First-principles data

Ga [Fm-3m], no spin
functional: r2SCAN meta-GGA
ρ: 6.49 g/cm³
cohesion energy: 2.70 eV per atom
density of states at the Fermi level: 0.40 per eV per atom
lab value: Ga (Cmce): density 5.9 g/cm³ (298 K, rounded value), cohesive energy 277 kJ/mol (heat of sublimation)

Zr3Ta2C5 [R-3m]
functional: r2SCAN meta-GGA
ρ: 9.47 g/cm³
energy above the convex hull of competing phases: 6 meV/atom
cohesion energy: 8.02 eV per atom
density of states at the Fermi level: 0.24 per eV per atom

lanthanum oxyhydride (LaHO) [F-43m, cubic]
functional: r2SCAN meta-GGA
ρ: 5.67 g/cm³
energy above the convex hull of competing phases: -52 meV/atom
cohesion energy: 5.44 eV per atom

Ca2HgAs2 [Cmc21]
functional: r2SCAN+rVV10
ρ: 5.74 g/cm³
energy above the convex hull of competing phases: 0 meV/atom
cohesion energy: 3.29 eV per atom

indium(I) iodide (InI) [Cmcm, orthorhombic]
functional: r2SCAN meta-GGA
ρ: 5.31 g/cm³
energy above the convex hull of competing phases: -57 meV/atom
cohesion energy: 2.37 eV per atom
lab value: density 5310 kg/m³, cohesive energy 2.35 eV per atom

HfGeTe2Se [P21/m, monoclinic]
functional: r2SCAN+rVV10
ρ: 6.61 g/cm³
energy above the convex hull of competing phases: 32 meV/atom
cohesion energy: 4.44 eV per atom

Ni11P5 [R3, rhombohedral]
functional: r2SCAN meta-GGA
ρ: 7.58 g/cm³
cohesion energy: 4.66 eV per atom
density of states at the Fermi level: 0.34 per eV per atom

wurtzite BeS [P63mc]
functional: r2SCAN meta-GGA
ρ: 2.36 g/cm³
cohesion energy: 4.59 eV per atom
lab value: BeS (F-43m): cohesive energy 4.33 eV per atom; BeS (ZnS type, F-43m): density 2.36 g/cm³

KSrAs [P4/nmm, tetragonal]
functional: r2SCAN+rVV10
ρ: 3.56 g/cm³
cohesion energy: 2.90 eV per atom

LaBr4O2(ClO2) [P1, triclinic]
functional: r2SCAN+rVV10
ρ: 4.36 g/cm³
energy above the convex hull of competing phases: 240 meV/atom
cohesion energy: 3.14 eV per atom

SnGeO3 [R-3, rhombohedral]
functional: r2SCAN+rVV10
ρ: 5.44 g/cm³
energy above the convex hull of competing phases: 22 meV/atom
cohesion energy: 4.94 eV per atom

MoGa4 [Im-3m, cubic]
functional: r2SCAN meta-GGA
ρ: 6.26 g/cm³
cohesion energy: 3.57 eV per atom
density of states at the Fermi level: 0.04 per eV per atom

Zr3Ga [Pm-3m, cubic]
functional: r2SCAN meta-GGA
ρ: 6.96 g/cm³
energy above the convex hull of competing phases: 47 meV/atom
density of states at the Fermi level: 0.65 per eV per atom

CdIBr [Pmmn, orthorhombic]
functional: r2SCAN+D4
ρ: 4.75 g/cm³
energy above the convex hull of competing phases: 48 meV/atom

MgHgPb [P4/nmm, tetragonal], NM calculation
functional: r2SCAN meta-GGA
ρ: 8.94 g/cm³
cohesion energy: 1.67 eV per atom
density of states at the Fermi level: 0.37 per eV per atom

LiCAF (LiCaAlF6) [P-31c, trigonal]
functional: r2SCAN+rVV10
ρ: 3.04 g/cm³
energy above the convex hull of competing phases: -16 meV/atom
cohesion energy: 5.33 eV per atom
lab value: density 2.99 g/cm³ (trigonal, 300 K)